DFT results

crystal  symmetry  case  theory  result
ZrZn2O4  Imma  -  PBEsol  heat of formation -2.27 eV atom⁻¹
CsPN2  Fd-3m  -  RPA@r2SCAN  heat of formation -0.42 eV atom⁻¹
CrTa7  Cmmm  -  HSE06  N(E) within ~0.2 eV of E_F 0.972 states/eV per atom
AlHg2AgTe4  I-42m  at 1.5 GPa  r2SCAN  volume per atom 32.0 Å³/atom
GaInAs2O8  Immm  -  HSE06  heat of formation -1.38 eV atom⁻¹
Hg3CdSnS5  R3m  -  r2SCAN  heat of formation -0.32 eV atom⁻¹
Zr3Bi  P63/mmc  -  MS1  heat of formation -0.28 eV atom⁻¹
ordered Mg0.5Zn0.5S  Pna21  -  AK13  mean high-frequency relative permittivity 3.886; direction-averaged n(0) 1.971